DFT results

formula  symmetry  system  theory  remark  result
O vacancy near the amorphous Al2O3/amorphous InGa3Zn2O8 interface  -  1.2 Å into the amorphous Al2O3 from interface 2, at a site bonded to 3 Al  hybrid DFT (HSE06)  one site in one model  net spin moment (charge state +2) 0.00 μB; shortest distance across the vacancy, Al-Al (charge state +2) 4.55 Å
H⁻ + CF3CHO⁺ ion-pair channel of gas-phase OCH2CF3 under electron impact  -  parent molecule: 2,2,2-trifluoroethoxyl radical  r2SCAN-D4//ωB97X-D3(BJ)  not checked against measurements  thermochemical threshold energy at 0 K 11.22 eV
the reaction RhCl(CO)* → Rh(CO)* + Cl* on Al/Rh-terminated RhAl(110)  -  -  optB88-vdW//rev-vdW-DF2  this method puts whole depositions too far uphill  reaction energy (each species adsorbed separately) 0.29 eV
gaseous Cu(NH3)⁺  -  cation of: amminecopper  ωB97M-V//ωB97X-D3(BJ)  -  ground-state spin multiplicity 1
oxygen vacancy in amorphous Ga–Zn–O (Ga:Zn = 5:1)  -  174-atom sample no. 8  DD-PBE0 + transition-state theory with r2SCAN prefactors  a learned potential made the glass; not checked against measurements  activation energy of the defect's diffusivity (charge +2, 100 to 400 °C) 1.85 eV; log10 of the diffusivity's Arrhenius prefactor in cm²/s (charge +2, 100 to 400 °C) -1.4
elementary step SiCl2(CH3)2* + * → SiCl(CH3)2* + Cl* on Ru(0001)  -  -  harmonic transition-state theory on rev-vdW-DF2  this method missed its lab check on barriers  log10 of the forward rate constant in s⁻¹ (200 °C) 6.2; log10 of the forward rate constant in s⁻¹ (300 °C) 7.3; log10 of the forward rate constant in s⁻¹ (400 °C) 8.0; log10 of the backward rate constant in s⁻¹ (300 °C, per site at unit coverages) -7.3; log10 of the reaction probability per collision from the gas (300 °C) -3.3
Mo(110) + 28.6 H/nm² (adsorbed on the bare surface)  -  reaction H(g) → H(surface), 0.84 nm² cell  RPBE//r2SCAN+rVV10  r2SCAN+rVV10 missed its lab check; a rebuilt layer, which a real surface needn't reach  mean reaction energy (from zero up to this coverage) -2.44 eV
amorphous Ta2O5 with 4.7 OH per nm²  -  tricarbonyl(trimethylenemethane)ruthenium adsorbed on a full inhibitor layer of bis(dimethylamino)dimethylsilane (bound by SiMe2(NMe2)2 + H* → SiC4H12N* + C2H7N; 3.1 per nm²), 1.27 nm² cell, gas at 10 Pa  transition-state theory on r2SCAN+rVV10  not checked against measurements; one patch of a glass that a learned potential made; the slab has a lower form; with estimated vibrations  log10 of the equilibrium fractional coverage by the intact molecule, ignoring reactions (250 °C) -10.2
the gas-phase ligand exchange MoOCl4 + Zn(C2H5)2 → MoO(C2H5)Cl3 + Zn(C2H5)Cl  -  -  ωB97M-V//ωB97X-D3(BJ) (ωB97X-V for some structures)  not checked against measurements  activation enthalpy at 298 K (from separated reactants, singlet path) -19.9 kJ/mol
freestanding (011)-oriented monoclinic Hf0.5Zr0.5O2 (P21/c) thin film with a thickness of 8 cation layers  -  Hf and Zr in alternate planes, at +3% biaxial strain, bare  r2SCAN+rVV10  not checked against measurements  surface energy (mean of both faces, relative to the equally strained crystal) 1.75 J/m²; energy relative to the bulk monoclinic (P21/c) phase without strain 602.6 meV per cation; energy of the equally strained crystal that it was cut from relative to the bulk monoclinic (P21/c) phase without strain 58.7 meV per cation; magnitude of the difference between its faces' vacuum levels 0.07 eV
Sr-doped monoclinic Hf0.5Zr0.5O2 (P21/c) with Sr on 6.25% of cation sites and charge-compensating vacancies on 3.12% of O sites  -  clamped to the polar phase's (111) plane at 0% biaxial strain, in its own lowest orientation, one quasi-random Hf15Zr15Sr2O62 cell  DFT (r2SCAN)  not checked against measurements; the monoclinic phase is strongly distorted  shortest edge of the pseudocubic cell 5.123 Å; middle edge of the pseudocubic cell 5.195 Å; longest edge of the pseudocubic cell 5.441 Å
CCHCHCCCO* → CCHCHCC* + CO* on Ir(211)  -  -  harmonic transition-state theory on r2SCAN+rVV10//rev-vdW-DF2  the same calculation in rev-vdW-DF2 missed its lab check on barriers  log10 of the forward rate constant in s⁻¹ (200 °C) 10.2; log10 of the forward rate constant in s⁻¹ (300 °C) 10.8; log10 of the forward rate constant in s⁻¹ (400 °C) 11.3; log10 of the backward rate constant in s⁻¹ (300 °C, per site at unit coverages) -3.5
cubic Ge  No. 227  60° perfect dislocation, Burgers vector 1/2⟨110⟩, line along ⟨110⟩, glide plane (111), core structure: glide set, with a 5/7 ring and its core atoms paired along the line, dipole array with cores 20 Å apart  dielectric-dependent r2SCAN hybrid on r2SCAN geometries  not checked against measurements; the cell has little or no gap, so it may not be converged; an electronic state is unsure  line energy (core and elastic parts) 0.958 eV/Å
gas-phase EI fragmentation pathway MoO2I2 + e⁻ → MoOI2 + O⁺ + 2e⁻  -  -  ωB97M-V//ωB97X-D3(BJ)  not checked against measurements  thermochemical threshold energy at 0 K 19.46 eV
vacancy-compensated Ca-doped ZrO2 in the antipolar Pbca structure, 3.12% Ca on cation sites, 1.56% V_O on O sites  -  clamped to the polar phase's (111) plane at -1% biaxial strain, in its own lowest orientation, one quasi-random Zr31CaO63 cell  r2SCAN+rVV10  -  effective coordination number of Ca 5.9; mean bond length of Ca 2.297 Å; effective coordination number of Zr 6.7; mean bond length of Zr 2.141 Å; effective coordination number of O 3.4; mean bond length of O 2.142 Å
m-ZrO2  -  Ru(Zr) center, net spin 0 μB at charge -2 and 1 μB at charge -3  DD-r2SCAN  a lower electronic state was found; one charge is never the lowest (negative U); one vibration describes it poorly; such values missed their lab check  Huang Rhys factor (charge -2, from the geometry of charge -3) 84; effective phonon energy (charge -2, along the -2/-3 configuration coordinate) 27 meV; effective phonon energy (charge -3, along the -2/-3 configuration coordinate) 24 meV